compound; case; method; remark; result
the reaction Ru(CH2CHCHCH2)(PhEt)* → Ru(CH2CHCHCH)(PhEt)* + H* on Ru(0001) precovered with 1.3 PhEt per nm²; 1.59 nm² cell, PhEt: ethylbenzene; rev-vdW-DF2; "this method missed its lab check on clean surfaces' barriers; an adsorbate's ring lies on the surface, and has nearly left its metal"; activation energy from the adsorbed reactant 0.34 eV
reaction Co(EtCp)2* → Co(EtCp)* + (EtCp)* on Si-terminated CoSi2(111) precovered with 4.7 I per nm²; slab area 1.49 × 10⁻¹⁴ cm² per cell; RPBE//rev-vdW-DF2; "includes a transfer of charge that depends on the cell, and is probably overstated; DFT didn't follow the whole path"; activation energy from the adsorbed reactant 2.92 eV
the reaction AlHCl2* → AlHCl* + Cl* on Al/Ru-terminated RuAl(110); -; rev-vdW-DF2; this method missed its lab check; "activation energy from the adsorbed reactant 0.14 eV; transition-state energy relative to the gas-phase reactant -2.78 eV"
on Rh(100), the step Rh(cyclo-C(CH2)CHCHCHCH)(a) → Rh(a) + cyclo-C(CH2)CHCHCHCH(a); -; rev-vdW-DF2; "this method missed its lab check; an adsorbate's ring lies on the surface, and has nearly left its metal"; activation energy from the adsorbed reactant 0.69 eV
CH2C(C)CH2* → CH2CC* + CH2* on Al-terminated NiAl(100); -; rev-vdW-DF2; this method missed its lab check; activation energy from the adsorbed reactant 1.85 eV
O elimination from adsorbed MoO2(acac)2, giving MoO(acac)2* and O*, on Mo(110) at an B precoverage of 24.0 nm⁻²; 1.75 nm² cell, acac: acetylacetonate; RPBE//rev-vdW-DF2; "a ligand has nearly left the adsorbed molecule; the barrier may be too high, as the path starts above the reactants' lowest state; the search may have missed a lower arrangement of the layer"; activation energy from the adsorbed reactant 1.52 eV
reaction Al(CH3)2(Cp)* → Al(CH3)(Cp)* + CH3* on Al-terminated θ-CuAl2(001); -; optB88-vdW//rev-vdW-DF2; "the same calculation in rev-vdW-DF2 missed its lab check; an adsorbate's ring lies on the surface, and has nearly left its metal"; activation energy from the adsorbed reactant 0.07 eV